Simulation summary

kapellasite (H<sub>6</sub>Cu<sub>3</sub>ZnO<sub>6</sub>Cl<sub>2</sub>), neutral O vacancy, cell size N<sub>atoms</sub> = 36
functional: B3LYP
theoretical gap between the highest occupied and lowest unoccupied levels: 2.218 eV
net magnetic moment of the simulation cell (spin only): 4 μ_B
maximum site-projected spin moment: 0.744 μ_B